When Mg8Pt4Pd2ZnIn (P2/m) is calculated with PET-MAD-S 1.6 (machine-learned potential), the v_t (polycrystal) is 1.777 km s⁻¹ and the elastic Debye temperature θ_D is 235.0 K.
When LaTlInBiSe4 (P2/m) is calculated with PBEsol, the v_t (polycrystal) is 1.697 km s⁻¹ and the elastic Debye temperature θ_D is 182.0 K.
We ran PET-OMat-S (machine-learned potential) on Co4Al2Si3Ge (Cm) and found that its v_t (polycrystal) is 3.760 km s⁻¹ and its elastic Debye temperature θ_D is 534.0 K.
We ran PBEsol on In4AlP4Sb (Imm2) and found that its v_t (polycrystal) is 2.533 km s⁻¹ and its elastic Debye temperature θ_D is 284.6 K.
We ran r2SCAN on La2ZrScBiSb (Imm2) and found that its v_t (polycrystal) is 2.037 km s⁻¹ and its elastic Debye temperature θ_D is 219.9 K.
When HfZr5GaBi2 (Amm2) is calculated with r2SCAN, the v_t (polycrystal) is 2.489 km s⁻¹ and the elastic Debye temperature θ_D is 291.6 K.
When Sc4Mn4SiGe3 (Pm) is calculated with MACE-MPA-0 (machine-learned potential) (remark: not the ground state), the v_t (polycrystal) is 3.162 km s⁻¹ and the elastic Debye temperature θ_D is 410.1 K.
We ran PBEsol on Mg2CdZn2Se5 (Imm2) and found that its v_t (polycrystal) is 2.048 km s⁻¹ and its elastic Debye temperature θ_D is 234.5 K.
We ran r2SCAN on V5MnFe4 (P4/mmm) (remark: doubtful) and found that its v_t (polycrystal) is 3.806 km s⁻¹ and its elastic Debye temperature θ_D is 531.2 K.
When NiTi2O5 (Cmcm) is calculated with PBEsol, the v_t (polycrystal) is 3.898 km s⁻¹ and the elastic Debye temperature θ_D is 584.7 K.
When CsKO (C2/m) is calculated with r2SCAN (remark: doubtful: it relaxed to a cell whose proportions differ from the given one's by over 8%), the v_t (polycrystal) is 1.138 km s⁻¹ and the elastic Debye temperature θ_D is 121.3 K.
When Zr3TiGe2 (Fmm2) is calculated with MACE-MPA-0 (machine-learned potential), the v_t (polycrystal) is 3.166 km s⁻¹ and the elastic Debye temperature θ_D is 390.9 K.